{"formula": "monoclinic Al3GaN4", "sg": "Pm", "case": "Va_N^0 (site 1 of 4), 32-atom cell, from the pure elements", "xc": "PET-OMat-S (machine-learned potential)", "ΔEf [eV]": 4.13}
{"formula": "trigonal GeSi2C2Sn", "sg": "P3m1", "case": "B_Ge, 1 in 4", "xc": "LDA", "DOS within ~0.4 eV of EF [states/eV per atom]": 0.092}
{"formula": "orthorhombic AlGa2As3", "sg": "Cmc2_1", "xc": "GGA-PBEsol", "hole effective mass (harmonic mean over directions) [m_0]": 0.146, "G_Hill [GPa]": 39.90, "aggregate Young's modulus Y (VRH) [GPa]": 100.9, "polycrystalline Poisson's ratio ν (Hill average)": 0.264, "empirically predicted hardness HV [GPa]": 6.025}
{"formula": "Zr2TiN3", "sg": "Immm", "case": "(001) surface, 18.9 Å film", "xc": "MACE-MPA-0 (machine-learned potential)", "E_surf [J/m^2]": 2.30}
{"formula": "rhombohedral BST 50/50 (BaSrTi2O6)", "sg": "R3m", "xc": "GGA-PBEsol", "a-axis lattice constant [Å]": 5.570, "unit-cell parameter c [Å]": 13.68}
{"formula": "Ni2Y2Ge", "case": "(100) slab, about 8 Å thick (on the ordered crystal's own axes), with Co for the outermost Ni", "xc": "GGA-PBEsol", "WF [eV]": 3.59}
{"formula": "cristobalite-type boron orthophosphate", "case": "Ge_B, 1 in 5", "xc": "optB88-vdW", "total magnetic moment per cell [μB]": 1, "largest on-site spin moment [μB]": 0.346}
{"formula": "hexagonal tungsten mononitride", "sg": "P-6m2", "case": "(11-20) face, 10.0 Å film", "xc": "GGA-PBE", "remark": "doubtful: it includes the strain energy of another functional's geometry", "E_surf [J/m^2]": 1.74}